Simulation summary

α-cristobalite SiO2(101) with 4.9 single silanols per nm², band of the antisymmetric C-H stretch of CH3 bonded to N (the 2nd highest in wavenumber of 3 such; one mode per cell) at the reacting site after the step O-H* + Mo(NtBu)2(NMe2)2 → O-Mo(NtBu)2(NMe2)* + HNMe2, 1.6 nm² cell
functional: rev-vdW-DF2
remark: not checked against measurements; the product may have lower forms
infrared intensity per cell for polarization perpendicular to the surface: 1.3 km/mol

H-covered Si(110), band of the Si-H stretch of SiH bonded to Ge and two Si (one mode per cell) at the reacting site after the step H* + H* → H2(g) (at two bonded surface atoms (Si-H and Ge-H)), 1.3 nm² cell
functional: rev-vdW-DF2
remark: not checked against measurements; the product may have lower forms
infrared intensity per cell for polarization perpendicular to the surface: 10 km/mol